formula	case	functional	remark	intrinsic coercive field from the path's steepest slope (forward) [MV/cm]	intrinsic coercive field from the path's steepest slope (backward) [MV/cm]
Pca21 ZrO2 with S replacing 3.12% of the anions	zero stress, Zr32O62S2 supercell, homogeneous polarization switching via the tetragonal phase	r2SCAN+rVV10	this method missed its lab check; the tetragonal structure is distorted; real films switch at far lower fields	16.6	14.8